First-principles data

C2H2 adsorbed on Si-terminated MnP-type RhSi(011) (axes b < a < c); detailed balance with unit sticking on rev-vdW-DF2 (remark: this method missed its lab check on binding energies); log10 of the desorption rate constant in s⁻¹ (200 °C) -5.3; log10 of the desorption rate constant in s⁻¹ (300 °C) -1.3; log10 of the desorption rate constant in s⁻¹ (400 °C) 1.4
cyclo[CH(SiI3)CHCHCHCH](ads) on TaSi2(10-12), Si-terminated; detailed balance with unit sticking on r²SCAN+rVV10//rev-vdW-DF2 (remark: the same calculation in rev-vdW-DF2 missed its lab check on binding energies); log10 of the desorption rate constant in s⁻¹ (200 °C) 3.0; log10 of the desorption rate constant in s⁻¹ (300 °C) 5.9; log10 of the desorption rate constant in s⁻¹ (400 °C) 8.0
CH3NH2 adsorbed on the nitrogen-terminated (10-11) face of epsilon-phase TaN; detailed balance with unit sticking on RPBE//rev-vdW-DF2 (remark: the same calculation in rev-vdW-DF2 missed its lab check on binding energies); log10 of the desorption rate constant in s⁻¹ (200 °C) 4.2; log10 of the desorption rate constant in s⁻¹ (300 °C) 6.3; log10 of the desorption rate constant in s⁻¹ (400 °C) 7.7
SiF3I/CoSi(100) with mixed Co/Si termination; detailed balance with unit sticking on r²SCAN+rVV10//rev-vdW-DF2 (remark: the same calculation in rev-vdW-DF2 missed its lab check on binding energies; the slab's lower magnetic state isn't used); log10 of the desorption rate constant in s⁻¹ (200 °C) 7.9; log10 of the desorption rate constant in s⁻¹ (300 °C) 9.3; log10 of the desorption rate constant in s⁻¹ (400 °C) 10.2
Al(acac)I2 adsorbed on Al/Co-terminated CoAl(110), acac: acetylacetonate; detailed balance with unit sticking on RPBE//rev-vdW-DF2 (remark: the same calculation in rev-vdW-DF2 missed its lab check on binding energies; an adsorbate has partly split; some starts fell apart, so it may be short-lived); log10 of the desorption rate constant in s⁻¹ (200 °C) 0.7; log10 of the desorption rate constant in s⁻¹ (300 °C) 3.7; log10 of the desorption rate constant in s⁻¹ (400 °C) 5.7
SiH2Br2 adsorbed on the Mo (110) facet; detailed balance with unit sticking on rev-vdW-DF2 (remark: this method missed its lab check on binding energies; some starts fell apart, so it may be short-lived); log10 of the desorption rate constant in s⁻¹ (200 °C) -12.0; log10 of the desorption rate constant in s⁻¹ (300 °C) -7.0; log10 of the desorption rate constant in s⁻¹ (400 °C) -3.5
SiCl3F(ads) on the mixed Mo–Si termination of tetragonal MoSi2(110); detailed balance with unit sticking on rev-vdW-DF2 (remark: this method missed its lab check on binding energies); log10 of the desorption rate constant in s⁻¹ (200 °C) -1.9; log10 of the desorption rate constant in s⁻¹ (300 °C) 1.2; log10 of the desorption rate constant in s⁻¹ (400 °C) 3.4
CH3CH2CH3 adsorbed on Si-terminated Mo3Si(110); detailed balance with unit sticking on optB88-vdW//rev-vdW-DF2 (remark: the same calculation in rev-vdW-DF2 missed its lab check on binding energies); log10 of the desorption rate constant in s⁻¹ (200 °C) 11.0; log10 of the desorption rate constant in s⁻¹ (300 °C) 11.7; log10 of the desorption rate constant in s⁻¹ (400 °C) 12.1